First-principles data

| crystal | space group | case | experimental value | functional | remark | surface energy [J m-2] |
|---|---|---|---|---|---|---|
| WPt8 | I4/mmm | (001) surface, 5.8 Å film | - | WC | doubtful: it includes the strain energy of another functional's geometry | 2.72 |
| In | P63/m, no. 176 | (10-11) face, 8.2 Å slab | In (phase not stated): mean surface energy 0.674 J/m² (high temperature, printed temperature unit doubtful) | BLYP | doubtful: it includes the strain energy of another functional's geometry | 0.08 |
| intermetallic Cr5Fe3 | Cmmm, no. 65 | (010) face, 7.9 Å slab | - | r²SCAN+rVV10 | doubtful: the reference from which the result counts may be unsound | 2.99 |
| vanadium titanium molybdenum oxide V2TiMoO8 | Cmm2, no. 35 | (010) face, 9.9 Å slab | - | r2SCAN | - | 0.63 |